Computed values

Crystal & Space group & System & Theory & Remark & Surface formation energy [J m-2] \\
\hline
KLiO & Cmce & (001) surface, 12.8 Å film & PET-OMat-S (machine-learned potential) & - & 0.73 \\
ZrRuPdGa & I-4m2 & (100) surface, 4.2 Å thick & PET-OMat-S (machine-learned potential) & - & 1.47 \\
VMo$_{6}$ & R-3m & (10-11) surface, 11.2 Å thick & r2SCAN+rVV10 & - & 3.67 \\
Ba$_{5}$ZnIn$_{2}$ & Pbam & (010) surface, 7.1 Å thick & r2SCAN meta-GGA & - & 0.34 \\
HfNiGe2 & Pmn21 & (100) surface, 3.9 Å film & MACE-MPA-0 (machine-learned potential) & doubtful & 1.03 \\
Ag$_{2}$GeS$_{2}$Se & Cmc2$_{1}$ & (100) surface, 5.9 Å thick & r2SCAN meta-GGA & - & 0.21 \\
BaAg$_{2}$SiSe$_{2}$Te$_{2}$ & Fmm2 & (110) surface, 10.9 Å thick & HISS & doubtful: it includes the strain energy of another functional's geometry & 0.23 \\
V$_{5}$Al & Cmmm & (100) surface, 8.6 Å thick & HSE12s & doubtful: it includes the strain energy of another functional's geometry & 2.79 \\
NiPo & P6$_{3}$/mmc & (10-10) surface, 14.4 Å thick & HSE06 hybrid DFT & doubtful: it includes the strain energy of another functional's geometry & 0.49 \\
La4Pd2Sn5 & C2/m & (110) surface, 8.6 Å film & r2SCAN+SOC & doubtful: it includes the strain energy of another functional's geometry & 1.08 \\
YbFeGe & C2/m & (010) surface, 8.2 Å film & r2SCAN meta-GGA & doubtful & 1.35 \\
Mg$_{6}$In$_{2}$Ga & P-62m & (10-10) surface, 20.8 Å thick & HSE06 hybrid DFT & doubtful: it includes the strain energy of another functional's geometry & 0.67 \\
ordered Mg$_{0.25}$Zn$_{0.75}$Rh & R-3m & (11-20) surface, 10.6 Å thick & N12 & doubtful: it includes the strain energy of another functional's geometry & 1.83 \\
Zr8CN2 & C2/m & (010) surface, 3.8 Å film & MS-B86bl & doubtful: it includes the strain energy of another functional's geometry & 1.87 \\
Bi$_{2}$O$_{2}$Se & C2/c & (001) surface, 8.6 Å thick & GGA-PBEsol & - & 0.51 \\
Mg2Zn3Se5 & I-4m2 & (100) surface, 4.1 Å film & PET-MAD-S 1.6 (machine-learned potential) & - & 0.41 \\
Pd2Au2Al & I4/mmm & (001) surface, 9.0 Å film & DFT-LDA & - & 1.63 \\
ordered LaP$_{0.2}$Sb$_{0.8}$ & I4/mmm & (110) surface, 12.7 Å thick & r2SCAN meta-GGA & - & 0.52 \\
FePt$_{4}$Zn & P4/mmm & (110) surface, 5.8 Å thick & HSE03 & doubtful: it includes the strain energy of another functional's geometry & 1.92 \\
YRuSi & P4/nmm & (100) surface, 6.2 Å film & r2SCAN+SOC & doubtful: it includes the strain energy of another functional's geometry & 1.78 \\
Sc5RhPd4 & P4/mmm & (101) surface, 12.8 Å film & GGA-PBEsol & - & 1.83 \\
Sc$_{4}$Pt$_{3}$Ga & R-3m & (11-20) surface, 11.6 Å thick & GGA-PBEsol & - & 1.29 \\
TiW$_{4}$ & I4/m & (110) surface, 10.0 Å thick & DFT-LDA & doubtful: it includes the strain energy of another functional's geometry & 4.34 \\
Ru$_{2}$RhAl$_{3}$ & P-3m1 & (10-10) surface, 18.2 Å thick & DFT-LDA & doubtful: it includes the strain energy of another functional's geometry & 3.00 \\
Rh$_{4}$Co & I4/m & (110) surface, 8.3 Å thick & r2SCAN meta-GGA & - & 2.67 \\
Hf$_{2}$PtNiSi$_{2}$ & R3m & (11-20) surface, 4.2 Å thick & GGA-PBEsol & - & 2.24 \\
PbTe$_{2}$ & Pnnm & (001) surface, 4.7 Å thick & GGA-PBEsol & - & 0.16 \\
RbNa$_{2}$TaSe$_{4}$ & I-42m & (100) surface, 7.5 Å thick & BEEF-vdW & doubtful: it includes the strain energy of another functional's geometry & 0.22 \\
ScRhAu$_{2}$ & I4/mmm & (100) surface, 7.8 Å thick & HSE12 & doubtful: it includes the strain energy of another functional's geometry & 1.70 \\
LaSeO$_{3}$F & P2$_{1}$/m & (010) surface, 7.4 Å thick & GGA-PBEsol & doubtful: the cells may differ in a second way, such as a distortion that only some of them made, so their differences needn't come from the stated change & 0.34 \\
Si$_{3}$C & P-6m2 & (11-20) surface, 8.5 Å thick & r2SCAN meta-GGA & - & 0.31 \\
scheelite-type ScVO$_{4}$ & - & (001) surface, 10.5 Å thick & PBEsol+U & - & 0.64 \\